{"compound": "adsorbate-free Ru (0001) facet", "system": "surface Ru atom (bonded to 9 Ru, and to N of the adsorbate; 0.1 Å above the adsorbate-free surface's top heavy atom) beside intact adsorbed Zr(NEtMe)4, areal coverage of 0.63 per square nanometer", "method": "RPBE ΔSCF on r²SCAN+rVV10 geometries", "remark": "its lab check passed, but had no case like this", "Ru 3d5/2 binding energy (referenced to the Fermi level, calibrated to one measured line) [eV]": 279.77, "ΔBE(Ru 3d5/2) vs. the substrate peak [eV]": -0.23}